DFT results

revPBE run on 3R-zirconium dichloride in No. 160 (remark: it relaxed far from the starting structure) finished: formation enthalpy = -1.60 eV per atom [lab value: ZrCl2 (phase not stated): formation enthalpy -120 kcal/mol (single crystal, 298.15 K)]
revPBE+D3 run on Li2MoO3(TeO3) in No. 14 finished: formation enthalpy = -1.75 eV per atom